DFT results

AlIn5N6 [P31m, no. 157], (10-10) surface, film thickness 15.8 Å by DFT (LDA) (remark: doubtful: it includes the strain energy of another functional's geometry) -> surface energy 1.6 J/m²
Hf3Ge2 [P4/mbm, no. 127], Ge-site Al, substituted fraction x = 1/12 by DFT-PBE -> density of states within about 0.4 eV of the Fermi level 0.650 states/eV per atom
SnGe4Si7 [P1, no. 1], Ge-site Sb (site 1 of 4), substituted fraction x = 1/8 by mBJ -> computed widest gap near the Fermi level 0.613 eV, computed gap between filled and empty levels 0.000 eV
HfZrTiN3 [P3m1, no. 156], neutral Ti-on-Zr antisite, 24 atoms per supercell, pure elements as reference by DFT-PBE -> formation energy 0.0 eV